First-principles data

PET-OMat-S (machine-learned potential) run on Tl2SeBr6 (101) (space group I4/m), d_slab = 11.8 Å finished: surface energy = 0.02 J/m²
GGA-PBEsol run on Al5Si (10-10) (space group P-62m), d_slab = 8.4 Å finished: surface energy = 1.10 J/m²
HISS run on PdRu4Si5 (110) (space group P4/mmm), d_slab = 6.2 Å (remark: doubtful: it includes the strain energy of another functional's geometry) finished: surface energy = 1.69 J/m²
r²SCAN+rVV10 run on PdCo2Ti2 (100) (space group P4/mbm), d_slab = 13.5 Å finished: surface energy = 2.59 J/m²
GGA-PBEsol run on RuSr3C4 (010) (space group C2/m), d_slab = 7.5 Å finished: surface energy = 1.07 J/m²
GGA-PBEsol run on Ti3Au5 (space group P4/mmm), (110) surface, 9.6 Å film finished: surface energy = 1.44 J/m²
PBEsol+SOC run on Ru2NpSi2 (100) (space group I4/mmm), d_slab = 4.1 Å (remark: doubtful: differences from other cells or methods may come from unequal k-meshes, smearings or other settings) finished: surface energy = 2.31 J/m²
GGA-PBEsol run on TiTa2SiC4 (11-20) (space group P3m1), d_slab = 4.9 Å finished: surface energy = 2.11 J/m²